Computed values

| compound | symmetry | system | method | result |
|---|---|---|---|---|
| monoclinic Al$_{7}$BN$_{8}$ | #8 | substitutional vanadium impurity at the boron site, chemically ordered alloy | DD-RSH-CAM | d$_{NN}$(V–N) at q = +2 1.79 Å; off-center displacement of V (charge state +2) 0.08 Å; d$_{NN}$(V–N) at q = +1 1.86 Å; off-center displacement of V (charge state +1) 0.13 Å; d$_{NN}$(V–N) at q = 0 1.99 Å; off-center displacement of V (charge state 0) 0.14 Å |
| monoclinic ordered Sc$_{0.125}$Al$_{0.875}$N | #8 | substitutional vanadium impurity at the aluminum site, alloy with ordered site occupancy, 2a crystallographic site with 4 adjacent nitrogen atoms, 1.91 Å away on average | DD-RSH-CAM | d$_{NN}$(V–N) at q = -1 2.03 Å; off-center displacement of V (charge state -1) 0.11 Å; d$_{NN}$(V–N) at q = -2 2.12 Å; off-center displacement of V (charge state -2) 0.14 Å |